Calculated properties

a-InGaZnO4 (cooling rate 3 K/ps), O atom (bonded to 1 In, 1 Ga and 1 Zn; 3.16 Å from the defect) at an O vacancy (charge 0; the missing O was bonded to 3 In and 1 Zn; nearest metals In at 1.4 Å, In at 2.0 Å, In at 2.7 Å, Zn at 2.7 Å and Ga at 3.1 Å)
functional: r2SCAN meta-GGA
remark: such values missed their lab check; a learned potential made the glass; it may ionize in a larger cell
quadrupole coupling C_Q of ¹⁷O: 4.55 MHz
field-gradient asymmetry η: 0.37

amorphous indium gallium zinc oxide with an atomic ratio of In:Ga:Zn = 4:2:3, O atom (bonded to 2 In and 2 Zn; 3.26 Å from the defect) at an O vacancy holding one H (charge +1; as H on metal; the missing O was bonded to 2 In and 2 Zn; nearest metals In at 2.0 Å, Zn at 2.2 Å, In at 2.3 Å, Zn at 2.6 Å and In at 3.4 Å)
functional: HSE06 on r²SCAN geometries
remark: such values missed their lab check; a learned potential made the glass; the sign means little, as η is near 1
quadrupole coupling C_Q of ¹⁷O: 0.80 MHz

amorphous In-Ga oxide (In:Ga = 3:1), O atom (bonded to 3 In and 1 Ga; 3.58 Å from the defect) at an O vacancy holding two H (charge +2; as one H on metal and a hydroxyl; the missing O was bonded to 1 In and 2 Ga; nearest metals Ga at 1.7 Å, Ga at 2.2 Å, In at 2.4 Å, In at 3.2 Å and Ga at 3.4 Å)
functional: r2SCAN meta-GGA
remark: such values missed their lab check; a learned potential made the glass; includes a lasting rearrangement of the glass
quadrupole coupling C_Q of ¹⁷O: 4.95 MHz
field-gradient asymmetry η: 0.40

amorphous In-Zn oxide (In:Zn = 1:3), O atom (bonded to 2 In and 2 Zn at 2.06 to 2.20 Å), defect-free, quenched sample 1
functional: r²SCAN with semicore states
remark: such values missed their lab check; a learned potential made the glass
quadrupole coupling C_Q of ¹⁷O: -3.57 MHz